formula & space group & case & method & remark & result \\
\hline
interstitial C at the coincidence interface of C54 TiSi2(001) with bcc Ta(110) & - & 1.18 nm² of interface per impurity atom, 6:15 surface cell coincidence, in-plane misorientation 10.7°, Ta slab strained by 1.6% and 0.2%, a axis shortest and c axis longest & DFT (PBEsol) & not checked against measurements; an idealized interface, with no sites tried inside the Ta & minimum segregation energy over all sites, referenced to an interstitial site in bulk TiSi$_2$ (negative = attractive) -3.04 eV \\
amorphous In-Ga-Zn oxide (In:Ga:Zn = 3:1:2) & - & O atom (bonded to 3 In at 2.05 to 2.15 Å), defect-free, quenched sample 5 & HSE06 on r2SCAN geometries & such values missed their lab check; a learned potential made the glass & NQCC C_Q for ¹⁷O 5.94 MHz \\
Cu substituting for Al at the Σ9 (221)[1-10] symmetric tilt grain boundary in CsCl-type NiAl & - & one solute atom per 0.74 nm² & DFT (PBEsol) & not checked against measurements; the cut leaves faces that lie above the crystal's plain ones & Rice-Wang change in cleavage work per impurity atom (negative when embrittling), impurity at its minimum-energy site on either cleaved surface 0.00 eV \\
elemental silicon (Si) & - & Os interstitial ($\mathrm{Os_{i}}$), total magnetic moment 1 μB for q = +1 and 2 μB for q = 0 & r2SCAN + one-dimensional multiphonon theory with HSE06 coupling & from an extrapolated curve; other routes probably dominate; such values missed their lab check badly, and real capture can be far faster & direct MPE hole capture cross section at 300 K (initial charge 0) 3.1e-20 cm² \\
polar orthorhombic (Pca21) Hf0.5Zr0.5O2 with Gd on 6.25% of the cation sites and compensating vacancies on 1.56% of the O sites & - & (111) film at +1% biaxial strain, one quasi-random Hf15Zr15Gd2O63 cell, single domain, axis 1 the long one and 3 along the polarization as counted from fluorite & r2SCAN+rVV10 & - & e33 (clamped-ion) 0.59 C/m²; internal-strain part of the piezoelectric stress constant e33 -1.97 C/m²; unrelaxed-ion elastic constant C33 418 GPa \\
hafnium zirconate (HfZrO$_4$) & Cmmm & F interstitial ($\mathrm{F_{i}}$) & DFT (r2SCAN) & the guest may have taken a host atom's site & Bader charge on F for defect charge state q = +1 -0.82 e \\
Pca2₁ ZrO$_2$ with 3.12% Sr on cation sites, compensated by vacancies on 1.56% of O sites & - & (001)-oriented film, ε = -3% (biaxial), one Zr$_{31}$SrO$_{63}$ special quasirandom structure, monodomain, x1 along the long cell axis, x3 along P referenced to fluorite & DFT-LDA & not checked against measurements; functionals disagree widely & effective piezoelectric coefficient d$_{33}$,f of a clamped film along the film normal -2.65 pm/V \\
amorphous indium gallium zinc oxide with an atomic ratio of In:Ga:Zn = 2:1:3 & - & Zn atom (neighbours O at 1.96, 1.99, 2.01 and 2.04 Å; nearest metal Zn at 2.80 Å; 2.01 Å from the defect) at an O vacancy (charge +1; the missing O was bonded to 2 In and 2 Zn; nearest metals Zn at 2.0 Å, In at 2.0 Å, In at 2.4 Å, Zn at 2.8 Å and In at 3.4 Å) & DFT (r2SCAN) & a learned potential made the glass; it may ionize in a larger cell; this form is never the stable one in HSE06 & s-orbital spin population in the atom's PAW sphere 0.004 electrons; n$_p$↑ − n$_p$↓ within the atomic PAW sphere 0.003 electrons; d contribution to the atomic spin moment inside the PAW sphere 0.006 electrons \\